Simulation summary

DFT-PBEsol run on CrCS (#31), ε_[001] = -1%, uniaxial finished: largest S–ligand distance in the first coordination shell = 1.712 angstrom, mean transverse strain ε_trans = 0.390 %
DFT-r2SCAN run on Ru2TaTi (#225) (remark: without LO-TO splitting) finished: ω_max(Γ) = 223 cm⁻¹
DFT-r2SCAN run on Co2RuTa (#123) (remark: doubtful: it includes the strain energy of another functional's geometry) finished: heat of formation = -0.1 eV/atom
rev-vdW-DF2 run on MoWSe4 (#187), ε_biax = +1% in the (0001) plane finished: lattice parameter a = 3.335 angstrom, c lattice constant = 13.00 angstrom, mass per unit volume = 7.900 g/cc, mean distance to the closest neighbouring atom = 2.549 angstrom, min. Mo–1NN distance = 2.546 angstrom, largest Mo–ligand distance in the first coordination shell = 2.546 angstrom